{"formula": "gas-phase DEA reaction TeOCl + e⁻ → TeCl⁻ + O", "xc": "r2SCAN-D4//ωB97X-D3(BJ)", "remark": "not checked against measurements", "Eth (thermochemical, 0 K) [eV]": 1.62}
{"formula": "loss of Br⁻ from NCl2Br on gas-phase electron attachment to leave neutral NCl2", "xc": "CCSD(T)//ωB97X-D3(BJ)", "remark": "not checked against measurements", "Eth (thermochemical, 0 K) [eV]": -2.22}
{"formula": "the gas-phase dissociative electron attachment e⁻ + BCl2(AsH3) → BCl2⁻ + AsH3", "xc": "B2GP-PLYP-D3(BJ)//ωB97X-D3(BJ)", "remark": "not checked against measurements", "Eth (thermochemical, 0 K) [eV]": -0.80}
{"formula": "MoF5⁻ + NCO channel of dissociative attachment to MoF5(NCO) in the gas phase", "xc": "PBE0-D3(BJ)//ωB97X-D3(BJ)", "remark": "not checked against measurements", "Eth (thermochemical, 0 K) [eV]": -0.71}
{"formula": "the gas-phase dissociative electron attachment e⁻ + Sn(OMe)3 → Sn(OMe)2 + OCH3⁻", "xc": "r2SCAN-D4//ωB97X-D3(BJ)", "remark": "not checked against measurements", "Eth (thermochemical, 0 K) [eV]": -0.15}
{"formula": "neutral loss of OH on electron ionization of gaseous Ca(OH)2 (products: Ca(OH)⁺ + OH + 2 e⁻)", "xc": "r2SCAN-D4//ωB97X-D3(BJ)", "remark": "not checked against measurements", "Eth (thermochemical, 0 K) [eV]": 9.90}
{"formula": "gas-phase ion-pair formation e⁻ + TiCpH3 → TiH3⁺ (rearranged) + Cp⁻ + e⁻", "xc": "ωB97M-V//ωB97X-D3(BJ)", "remark": "not checked against measurements; unsure, as CCSD(T) disagrees", "Eth (thermochemical, 0 K) [eV]": 9.09}
{"formula": "the gas-phase dissociative ionization e⁻ + Ti(C5Me5)(OMe)3 → Ti(C5Me5)(OMe)2⁺ + OCH3 + 2 e⁻", "xc": "r2SCAN-D4//ωB97X-D3(BJ)", "remark": "not checked against measurements", "Eth (thermochemical, 0 K) [eV]": 9.44}
{"formula": "gas-phase dissociative electron attachment e⁻ + IrMeCl → IrCl + CH3⁻", "xc": "PBE0-D3(BJ)//ωB97X-D3(BJ)", "remark": "not checked against measurements; a ground state's spin is unsure", "Eth (thermochemical, 0 K) [eV]": 2.76}
{"formula": "gas-phase EI fragmentation Co(OAc)2 + e⁻ → [OAc]⁺ (rearrangement ion) + Co(OAc) + 2e⁻", "xc": "ωB97M-V//ωB97X-D3(BJ)", "remark": "not checked against measurements", "Eth (thermochemical, 0 K) [eV]": 12.49}
{"formula": "the gas-phase dissociative electron attachment e⁻ + InMe(NEt2) → In(NEt2) + CH3⁻", "xc": "ωB97M-V//ωB97X-D3(BJ)", "remark": "not checked against measurements", "Eth (thermochemical, 0 K) [eV]": 0.73}
{"formula": "the gas-phase ion-pair formation e⁻ + Hf(OMe)4(OH2) → Hf(OMe)3(OH2)⁺ + OCH3⁻ + e⁻", "xc": "PBE0-D3(BJ)//ωB97X-D3(BJ)", "remark": "not checked against measurements", "Eth (thermochemical, 0 K) [eV]": 7.98}
{"formula": "the gas-phase dissociative ionization e⁻ + Ir(C2H4)(CO) → Ir(C2H4)⁺ + CO + 2 e⁻", "xc": "r2SCAN-D4//ωB97X-D3(BJ)", "remark": "not checked against measurements", "Eth (thermochemical, 0 K) [eV]": 10.27}
{"formula": "gas-phase electron-impact dissociative ionization FCO + e⁻ → F⁺ + CO + 2e⁻", "xc": "CCSD(T)//ωB97X-D3(BJ)", "remark": "not checked against measurements", "Eth (thermochemical, 0 K) [eV]": 18.73}
{"formula": "gas-phase dissociative electron attachment e⁻ + Nb(NtBu) → Nb⁻ + NtBu", "xc": "PBE0-D3(BJ)//ωB97X-D3(BJ)", "remark": "not checked against measurements; an atom's spin-orbit lowering may be too small", "Eth (thermochemical, 0 K) [eV]": 4.60}
{"formula": "the gas-phase dissociative electron attachment e⁻ + SiFClBrI → SiFClI⁻ + Br", "xc": "PBE0-D3(BJ)//ωB97X-D3(BJ)", "remark": "not checked against measurements", "Eth (thermochemical, 0 K) [eV]": 0.97}
{"formula": "dissociative electron attachment to gas-phase Al(CF3)3 forming CF3⁻ and Al(CF3)2", "xc": "ωB97M-V//ωB97X-D3(BJ)", "remark": "not checked against measurements", "Eth (thermochemical, 0 K) [eV]": 1.47}
{"formula": "the gas-phase ion-pair formation e⁻ + BOBr → BO⁻ + Br⁺ + e⁻", "xc": "ωB97M-V//ωB97X-D3(BJ)", "remark": "not checked against measurements", "Eth (thermochemical, 0 K) [eV]": 13.47}
{"formula": "gas-phase DEA process e⁻ + As(SH) → As + SH⁻", "xc": "ωB97M-V//ωB97X-D3(BJ)", "remark": "not checked against measurements", "Eth (thermochemical, 0 K) [eV]": 0.24}
{"formula": "gas-phase EI fragmentation AlF(OH)2 + e⁻ → [Al(OH)2]⁺ + F + 2e⁻", "xc": "ωB97M-V//ωB97X-D3(BJ)", "remark": "not checked against measurements; a structure keeps a stray imaginary mode", "Eth (thermochemical, 0 K) [eV]": 13.92}
{"formula": "the gas-phase dissociative ionization e⁻ + GaHI → GaH + I⁺ + 2 e⁻", "xc": "ωB97M-V//ωB97X-D3(BJ)", "remark": "not checked against measurements", "Eth (thermochemical, 0 K) [eV]": 11.90}
{"formula": "gas-phase dissociative electron attachment e⁻ + Ir(MeCp)(C2H4)2 → Ir(C2H4)2⁻ + MeCp", "xc": "ωB97M-V//ωB97X-D3(BJ)", "remark": "not checked against measurements", "Eth (thermochemical, 0 K) [eV]": 3.05}
{"formula": "dissociative electron attachment to gas-phase YCl2(SH) forming SH⁻ and YCl2", "xc": "ωB97M-V//ωB97X-D3(BJ)", "remark": "not checked against measurements", "Eth (thermochemical, 0 K) [eV]": 1.79}
{"formula": "the gas-phase ion-pair formation e⁻ + SiClBrI2 → SiClBrI⁺ + I⁻ + e⁻", "xc": "ωB97M-V//ωB97X-D3(BJ)", "remark": "not checked against measurements", "Eth (thermochemical, 0 K) [eV]": 7.47}
{"formula": "the gas-phase dissociative electron attachment e⁻ + PF5 → PF4⁻ + F", "xc": "r2SCAN-D4//ωB97X-D3(BJ)", "remark": "not checked against measurements", "Eth (thermochemical, 0 K) [eV]": 2.66}
{"formula": "gas-phase dissociative ionization e⁻ + MoO2MeCl → Mo(O)MeCl + O⁺ + 2 e⁻", "xc": "r2SCAN-D4//ωB97X-D3(BJ)", "remark": "not checked against measurements", "Eth (thermochemical, 0 K) [eV]": 20.39}
{"formula": "the gas-phase ion-pair formation e⁻ + AlClBr → AlBr⁺ + Cl⁻ + e⁻", "xc": "B2GP-PLYP-D3(BJ)//ωB97X-D3(BJ)", "remark": "not checked against measurements", "Eth (thermochemical, 0 K) [eV]": 8.45}
{"formula": "the gas-phase ion-pair formation e⁻ + ZnH(OtBu) → ZnH⁻ + OtBu⁺ (rearranged) + e⁻", "xc": "CCSD(T)//ωB97X-D3(BJ)", "remark": "not checked against measurements", "Eth (thermochemical, 0 K) [eV]": 9.19}
{"formula": "gas-phase dissociative ionization e⁻ + Ti(NMe2)2 → Ti(NMe2)⁺ + NMe2 + 2 e⁻", "xc": "r2SCAN-D4//ωB97X-D3(BJ)", "remark": "not checked against measurements", "Eth (thermochemical, 0 K) [eV]": 9.34}
{"formula": "gas-phase dissociative electron attachment e⁻ + MeSH → CH2SH⁻ + H", "case": "parent molecule: methanethiol", "xc": "B2GP-PLYP-D3(BJ)//ωB97X-D3(BJ)", "remark": "not checked against measurements", "Eth (thermochemical, 0 K) [eV]": 3.46}
{"formula": "O⁻ + TaOF⁺ ion-pair channel of gas-phase TaO2F under electron impact", "xc": "ωB97M-V//ωB97X-D3(BJ)", "remark": "not checked against measurements", "Eth (thermochemical, 0 K) [eV]": 13.42}
{"formula": "loss of F⁻ from GeF(OH)3 on gas-phase electron attachment to leave neutral Ge(OH)3", "xc": "CCSD(T)//ωB97X-D3(BJ)", "remark": "not checked against measurements", "Eth (thermochemical, 0 K) [eV]": 2.27}